Within r²SCAN+U+rVV10, Br<sub>6</sub>CsNiSc [P312] is found to have a magnetic moment per atom of 0.2 μB/atom.

YSc6Te8 [Fm-3m] was studied in r²SCAN+rVV10, where its real part of the relative permittivity at 633 nm equals 5.2 and its imaginary part of the relative permittivity at 633 nm equals 4.0.

Within r²SCAN, CrO [Cccm] is found to have a mean combined spin moment of each Cr atom and the polarization it induces of 3.58 μB.

Hg<sub>2</sub>K<sub>2</sub>ORb<sub>2</sub> [C2/m] was studied in r²SCAN, where its ΔE<sub>f</sub> equals -0.6 eV/atom.

Within r²SCAN, Ga<sub>3</sub>HfSc [Cmcm] is found to have an ω<sub>p</sub> of 4.37 eV, a Fermi-surface rms average of v<sub>F</sub> of 5.67 ×10⁵ m/s, a ρλ of 15.2 ×10⁻¹⁶ Ω m², a plasma frequency along the direction where it is lowest of 3.00 eV, a plasma frequency along the direction where it is highest of 6.06 eV and a ρλ along the most favorable axis of 8.46 ×10⁻¹⁶ Ω m².

Within r²SCAN+rVV10, Cd3SeS2 [Fdd2] is found to have an average Bader charge of Cd of 0.89 e, an average Bader charge of Se of -0.82 e and an average Bader charge of S of -0.93 e.

Cs<sub>2</sub>EuF<sub>6</sub> [P-3m1] was studied in r²SCAN, where its electron effective mass in the ab plane equals 32 mₑ.

CaNi6Zn6 [Immm] was studied in r²SCAN, where its ΔE<sub>f</sub> equals -0.2 eV/atom.

Au<sub>11</sub>CaIn [C2/m] was studied in r²SCAN, where its intensity reflection coefficient at 450 nm equals 51 %, its intensity reflection coefficient at 550 nm equals 68 %, its intensity reflection coefficient at 633 nm equals 75 % and its intensity reflection coefficient at 650 nm equals 76 %.

DyH<sub>6</sub>O<sub>6</sub>P<sub>3</sub> [C2/m] was studied in r²SCAN+rVV10 (remark: 4f levels left out), where its theoretical direct-gap volume deformation potential a<sub>V</sub> equals 3.06 eV and its bulk modulus −V(∂P/∂V) equals 15.5 GPa.

Within r²SCAN, BaO<sub>2</sub>Pt [Cmcm] is found to have a Pt–O nearest-neighbor distance of 2.05 angstrom and a Ba–O nearest-neighbor distance of 2.67 angstrom.

Within r²SCAN, pseudowollastonite-type BaGeO<sub>3</sub> is found to have an electron DOS mass m<sub>de</sub> of 0.46 mₑ, a conduction-band effective DOS at 300 K of 7.9e+18 cm^-3, an energy difference between the first and second conduction bands of 1.12 eV, a hole mass of 13 mₑ, a hole DOS mass m<sub>dh</sub> of 13 mₑ and a N<sub>v</sub> at 300 K of 1.2e+21 cm^-3.